Simulation summary

Compound, Space group, Case, Method, Remark, Result
the reaction Zr(CH3O)(MeCp)2* → Zr(MeCp)2* + CH3O* on Si-terminated ZrSi2(021) (axes c < a < b), -, -, harmonic transition-state theory on optB88-vdW//rev-vdW-DF2, "the same calculation in rev-vdW-DF2 missed its lab check on barriers; the barrier may be far too high, as the top wasn't joined to the reactant; no saddle, as the path falls straight to the products", "log10 of the forward rate constant in s⁻¹ (200 °C) 3.2; log10 of the forward rate constant in s⁻¹ (300 °C) 4.8; log10 of the forward rate constant in s⁻¹ (400 °C) 6.0; log10 of the backward rate constant in s⁻¹ (300 °C, per site at unit coverages) -0.8"
hydroxylated m-HfO2(-111) (2.3 terminal OH and 2.3 μ-OH per nm²), -, "band of the bend of OH bonded to two Hf (mixed with the antisymmetric Hf-O stretch of O bonded to three Hf; the 3rd highest in wavenumber of 4 such; one mode per cell) at the reacting site after the step O-HfCl3* + H2O → O-HfCl2(OH)* + HCl (earlier: HfCl4 binds at O-H and loses Cl as HCl), cell area 1.3 nm²", r2SCAN+rVV10, the product may have lower forms, share of the named motion in the band 68 %
non-crystalline In–Ga–Zn oxide with [In]:[Ga]:[Zn] = 1:1:2, -, "O atom (bonded to 1 In, 1 Ga and 2 Zn; 3.74 Å from the defect) at an O vacancy (charge +2; the missing O was bonded to 1 Ga and 3 Zn; nearest metals Zn at 2.1 Å, Zn at 2.3 Å, Ga at 2.9 Å, Zn at 2.9 Å and Zn at 3.4 Å)", r²SCAN, "not checked against measurements; a learned potential made the glass; without the cell's charged background, about 0.2 eV higher per unit of positive charge; with the core hole its sign may differ", initial-state O 1s binding-energy shift (relative to its element's mean in the defect-free film) 0.18 eV; initial-state O 1s binding-energy shift (relative to the same atom without the defect) 0.10 eV
non-crystalline In–Ga–Zn oxide with [In]:[Ga]:[Zn] = 3:1:1, -, "In atom (bonded to 6 O; 2.65 Å from the defect) at interstitial H (charge +1; as a hydroxyl; nearest metals Zn at 2.3 Å, In at 2.6 Å, In at 2.6 Å, In at 2.6 Å and In at 3.0 Å)", LAK on r2SCAN geometries, "such values missed their lab check, which had only other elements; a learned potential made the glass; the structure isn't a minimum in HSE06; includes a lasting rearrangement of the glass", quadrupole coupling C_Q of ¹¹⁵In -176 MHz
Ni2Si, Pnma, "S trapped at a vacancy of Si, S next to 9 Ni, including the vacancy's formation, S taken from H2S with release of H2, removed Si referred to the pure element", r²SCAN, not checked against measurements, solution energy (without zero-point energy) 2.09 eV; solution energy (with zero-point energy) 2.00 eV
"a-Si2N2O with coverages of 1.7 nm⁻² for NH2, 3.4 nm⁻² for OH and 3.4 nm⁻² for NH", -, "etch step (*NH)2(*O)Si(OH) + HF(g) + NH3(g) → (*NH)2(*O)SiF + H2O(g) + NH3(g) (HF replacing OH, with NH3 as the proton's relay), central Si with r(Si–O) = 1.62, 1.66 Å and r(Si–N) = 1.70, 1.73 Å before reaction, scissile bond 1.62 Å, A_cell = 1.18 nm²", r2SCAN+rVV10, "this method missed its lab check on barriers; a higher saddle may lie on the way; its edge-sharing tetrahedra may be unusually reactive; one patch of a glass that a learned potential made; one site of one small amorphous model; the saddle covers only a later part of the step; the saddle covers only part of the step; the surface is metastable, as it has a lower form", reverse barrier (from the adsorbed products) 0.71 eV
diamond-cubic Ge, Fd-3m, "W on Ge's site, at the measured lattice, charge -1, spin 1/2, about D2d symmetry, nucleus: W with 4 Ge at 2.44 to 2.45 Å, part of the defect and with the most spin", HSE, "transition-metal guests' couplings missed their lab check; the orbital term is left out, and may be large; the isotropic part lacks core polarization; in a test radical the isotropic part was over 25% off the all-electron value", axial ¹⁸³W hyperfine coupling b (A∥ = a + 2b) 18.4 MHz
reaction Co(EtCp)2* → Co(cyclo[C(CHCH3)CHCHCHCH])(EtCp)* + H* on Si-terminated CoSi2(111) precovered with 6.1 Co per nm², -, surface cell area 1.49 nm², rev-vdW-DF2, this method missed its lab check on clean surfaces' barriers, activation barrier from the adsorbed reactant 0.42 eV; energy of the transition state relative to the gas-phase reactant -1.69 eV
H2O2* → OOH* + H* on Rh(111) at a MeCp precoverage of 1.9 nm⁻², -, surface cell area 1.57 nm², optB88-vdW//rev-vdW-DF2, the same calculation in rev-vdW-DF2 missed its lab check on clean surfaces' barriers, activation barrier from the adsorbed reactant 0.50 eV
Ti on W's site in amorphous W39Si23N38, -, mean over sites, RPBE on r2SCAN geometries, not checked against measurements; a learned potential made the glass, substitution energy (against bulk Ti and bulk W) -1.96 eV
ferroelectric o-phase (Pca21) Hf0.5Zr0.5O2 (001) layer between two grounded Ti-terminated TiN (111) contacts, -, "8 cation planes thick, ordered alloy, rock-salt TiN strained to fit the film, abrupt single-domain model, polarization counted from cubic fluorite, with 1/2 N added for each outermost cation at its top interface, at the bottom electrode", r2SCAN+rVV10, "this method missed its lab check; a band edge is near the Fermi level in r2SCAN+rVV10, so carriers may spill into the film; electrons in the film probably pin an interface's barrier; includes any change in the interface's bonding", change in the electron barrier on polarization switching (pointing away from the electrode minus toward it) 0.48 eV
am-Ga2O3, -, "Ga atom (with a share of the trapped electrons; neighbours O at 1.89, 2.03, 2.04 and 2.10 Å; nearest metal Ga at 2.42 Å; 3.63 Å from the defect) at an O vacancy holding one H (charge -1; as H on metal; the missing O was bonded to 3 Ga; nearest metals Ga at 1.9 Å, Ga at 2.0 Å, Ga at 2.2 Å, Ga at 3.0 Å and Ga at 3.2 Å)", HSE06 ΔSCF on r2SCAN geometries, "not checked against measurements; a learned potential made the glass; metals trap two of the electrons; without the cell's charged background, about 0.2 eV higher per unit of positive charge", core-level Ga 2p binding-energy shift (relative to its element's mean in the defect-free film) -1.20 eV
Ga7AlAs8, F-43m, "Sc on Al's site, an ordered alloy, with the pure elements as reservoirs", r2SCAN with HSE06 band edges, not checked against measurements, formation energy with Fermi level in mid gap -0.30 eV; most stable charge with Fermi level in mid gap 0.00 e
O interstitial in amorphous InGaZnO4, -, site mean, HSE06 (relaxed in HSE06), a learned potential made the glass; not checked against measurements; it may sooner change its charge at some sites; a lower hop is often missed, "lowest single-hop barrier (charge -2, the spare oxide ion moves on) 0.94 eV"
hydroxylated m-ZrO2(-111) at a bridging OH coverage of 4.5 nm⁻², -, "C atom (bonded to 3 H and C) of intact adsorbed Pt(MeCp)Me3, adsorbate coverage of 0.75 per nm²", PBEsol ΔSCF on r2SCAN+rVV10 geometries, "its lab check passed, but had no case like this", "core-level C 1s binding energy (from the vacuum level of the adsorbate-free surface, calibrated to one measured line) 289.89 eV"
ordered PbZr0.5Ti0.5O3, "R3m, rhombohedral", "point defect Fe_Zr, using elemental reference phases for the atomic chemical potentials", HSE, a hybrid suits this metal reservoir poorly; not checked against measurements, formation energy with Fermi level in mid gap 5.60 eV; most stable charge with Fermi level in mid gap -1 e; formation energy with Fermi level at valence band top (charge +1) 6.69 eV; formation energy with Fermi level at valence band top (charge -1) 7.56 eV; formation energy with Fermi level at valence band top (charge -2) 10.00 eV; formation energy with Fermi level at valence band top (charge -3) 13.26 eV
4H-SiC, -, "(B_C + Cl_C) complex, 4H polytype, charge +2, on the C site with 4 Si at 1.88 to 1.90 Å and the C site with 4 Si at 1.89 Å, atom: Si with 2 C at 1.83 Å, 1 B at 1.85 Å and 1 Cl at 2.33 Å, 1.8 Å from the defect", HSE06 ΔSCF on r2SCAN geometries, such values missed their lab check; the frozen core may make Si's shifts 10 to 20% too large, core-level Si 2p binding-energy shift (relative to the same site in the perfect crystal) 0.79 eV; core-level Si 2p binding-energy shift (relative to the mean over Si's sites in the perfect crystal) 0.77 eV
CF(ads) on Ir(100), -, -, optB88-vdW//rev-vdW-DF2, the same calculation in rev-vdW-DF2 missed its lab check, "formation energy (against CH4(g), HF(g) and H2(g)) 0.96 eV"
BN, F-43m, "Mg on B's site next to interstitial H, in its lowest form at each charge", HSE, one charge would lose its carrier to a band; not checked against measurements, transition level above valence band (+1/0) -0.02 eV; pressure coefficient of the transition level's height above the valence band (+1/0) 0 meV/GPa; pressure coefficient of the transition level's depth below the conduction band (+1/0) 4 meV/GPa
SiMe2(NMe2)2 adsorbed on bare hexagonal La2O3(0001), -, "adsorbed without dissociation, 0.83/nm²", HSE06-D3//r2SCAN+rVV10, not checked against measurements, adsorption energy (negative if bound) -1.54 eV
α-GaN, -, "(Li_Ga + Si_Ga) complex, charge 0, spin 1/2, about Cs symmetry, nucleus: Si with 4 N at 1.73 to 1.79 Å, part of the defect, 5.13 Å from the atom with the most spin", DD-PBE0 on HSE06 geometries, -, net spin on the atom (in its Voronoi cell) 0.000 electrons
ligand exchange Ta(N(CH3)2)5 + Si2H6 → TaH(N(CH3)2)4 + CH3N(CH3)SiH2SiH3 in the gas phase, -, -, transition-state theory with Eckart tunneling on ωB97M-V//ωB97X-D3(BJ), not checked against measurements, "log10 of the rate constant in cm³ molecule⁻¹ s⁻¹ (100 °C, high-pressure limit) -21.3; log10 of the rate constant in cm³ molecule⁻¹ s⁻¹ (200 °C, high-pressure limit) -20.1; log10 of the rate constant in cm³ molecule⁻¹ s⁻¹ (300 °C, high-pressure limit) -19.3; log10 of the rate constant in cm³ molecule⁻¹ s⁻¹ (400 °C, high-pressure limit) -18.8"
"clean Si(111)(2×2), adatom–rest-atom model", -, "C atom (bonded to 2 C and O) of intact adsorbed acetylacetone (enol), adsorbate coverage of 0.65 per nm²", PBEsol ΔSCF on r2SCAN+rVV10 geometries, "the real surface's full reconstruction is left out; at best metastable, as a reacted form is lower; less sure, as electrons probably drifted into a level that the hole pulls down", "core-level C 1s binding energy (from the vacuum level of the adsorbate-free surface, calibrated to one measured line) 290.75 eV"
"bare tetragonal SrTiO3(001), SrO-ended", -, "ordered monolayer of the carboxylic acid C13H26O2 (R-COOH → RCOO* + H*, R = dodecyl, H* on a surface anion)", optB88-vdW on rev-vdW-DF2 geometries, "not checked against measurements; a small difference, which magnifies errors; at one density or more, includes a rearrangement of the surface", "reaction energy per added molecule (on going from 3.30 to 4.95 per nm², negative if favourable) -3.0 eV"
wurtzite AlN, -, "(Mg_Al + Sc_Al) complex, charge 0, spin 1/2, about Cs symmetry, nucleus: Al with 4 N at 1.89 to 1.90 Å, 2.86 Å from the atom with the most spin", r2SCAN on HSE06 geometries, the isotropic part lacks core polarization, isotropic ²⁷Al hyperfine coupling a 6.28 MHz; axial ²⁷Al hyperfine coupling b (A∥ = a + 2b) 0.39 MHz
ordered Ga0.25Al0.75P, "P-43m, cubic", "point defect Ni_i, atomically ordered alloy", r²SCAN, a lower state may be missing, "unpaired electrons (charge +2) 2; unpaired electrons (charge +1) 1; unpaired electrons (charge 0) 0.0; local moment on the Ni atom (charge +2, in its PAW sphere) 1.05 μB; local moment on the Ni atom (charge +1, in its PAW sphere) 0.70 μB"
reaction Pt(CH3)3(Cp)* → Pt(CH2)(CH3)2(Cp)* + H* on Si-terminated PtSi(011) (axes b < a < c) precovered with 5.7 Cl per nm², -, surface cell area 1.58 nm², rev-vdW-DF2, "the surface itself rearranges; the layer rearranges into a higher form than its reference, and a lower one may exist", C-H distance in the transition state (breaking bond) 2.24 Å; magnitude of the transition state's imaginary frequency (rigid slab) 31 cm-1; net Bader charge on the adsorbate in the transition state -0.34 e; zero-point correction to the forward barrier -0.14 eV
near-interface oxygen vacancy in the Al2O3/In-terminated InP(001) stack, -, "3.3 Å into the amorphous Al2O3 from interface 2, the lower cation-terminated (001) face of InP against Al2O3, at a site bonded to 3 Al, Fermi level at the VBM of InP, against O2 molecules", HISS, one site in one model; not checked against measurements, formation energy (charge +1) 5.74 eV; formation energy (charge 0) 7.00 eV
"Sn-doped InP (F-43m, 6.1×10²⁰ cm⁻³, 3.12% of P sites substituted)", -, "charge-neutral periodic doping, cell fixed to the undoped r2SCAN+rVV10 lattice, dopant site symmetry -43m", r²SCAN, not checked against measurements, mean nearest-neighbor distance of Sn 2.710 Å; displacement of Sn from the lattice site 0.00 Å; mean nearest-neighbor distance of the replaced atom in the undoped host 2.549 Å
one HF molecule on free-standing graphene with a four-atom hole (one C and its three neighbours), -, noncovalently adsorbed, rev-vdW-DF2 on r2SCAN+rVV10 geometries, -, net spin moment 0.00 μB
wurtzite AlN with Mg on 8.33% of the cation sites and Hf on 8.33% of the cation sites, -, "(0001) film at +2% biaxial strain, one quasi-random Al40Mg4Hf4N48 cell, uniform polarization reversal through the layered hexagonal structure", r²SCAN, the same calculation in r2SCAN+rVV10 missed its lab check; real films switch at far lower fields, intrinsic coercive field from the path's steepest slope (forward) 21.2 MV/cm; intrinsic coercive field from the path's steepest slope (backward) 20.9 MV/cm
aqueous cleavage of the Si-O bond of Si(OSiH3)2(O⁻)-OSiH3 (a cluster model of SiO2 in an alkali) by water, -, "associative mechanism, in pure water, 3 extra water molecules treated explicitly", ωB97M-V/C-PCM//B3LYP-D4, this method missed its lab check, "Gibbs energy barrier at 25 °C (largest rise from the reactants or any minimum reached first) 66.2 kJ/mol; log10 of the Eyring rate per bond in s⁻¹ (25 °C, in pure water) 1.2"